Computed values

crystal & system & theory & remark & result \\
\hline
amorphous In-Ga-Zn oxide (In:Ga:Zn = 3:2:1) & H on metal at an O vacancy holding one H (charge +1) & LAK on r2SCAN geometries & such values missed their lab check, which had only other elements; a learned potential made the glass; some sites include a lasting rearrangement of the glass & average absolute quadrupolar coupling constant C_Q of H-2, 6 sites bonded to 1 In and 1 Ga 0.064 MHz \\
InGaZnO4 quenched into the amorphous state at 270 K ps⁻¹ & hydroxyl's H at interstitial H (charge -1; with two electrons trapped on metals) & LAK on r2SCAN geometries & such values missed their lab check, which had only other elements; a learned potential made the glass; some sites may ionize in a larger cell; some sites aren't minima in HSE06; most sites include a lasting rearrangement of the glass; most sites are probably less stable than at charge +1 & ²H quadrupole coupling e²qQ/h (C_Q), average magnitude over the 6 sites with the H-bearing O bonded to 2 In and 1 Zn 0.223 MHz; ²H quadrupole coupling e²qQ/h (C_Q), average magnitude over the 5 sites with the H-bearing O bonded to 1 In and 2 Zn 0.262 MHz \\
a-InGaZnO (In:Ga:Zn = 3:1:2) & H on metal at interstitial H (charge -1) & LAK on r2SCAN geometries & such values missed their lab check, which had only other elements; a learned potential made the glass; some sites aren't minima in HSE06; some sites include a lasting rearrangement of the glass; most sites probably have a lower form & average absolute quadrupolar coupling constant C_Q of H-2, 10 sites bonded to 1 In and 1 Zn 0.053 MHz; mean ²H abs(C_Q), 3 sites bonded to 2 Zn 0.066 MHz \\